Calculated properties

1. Be4Ac3SmO10 [P1]: DFT (r2SCAN) (remark: 4f moments left out) magnetic moment per atom 0.00 μ_B/atom
2. Ga6Ir4OsGe2 [I4122]: DFT (r2SCAN) magnetic moment per atom 0.00 μ_B/atom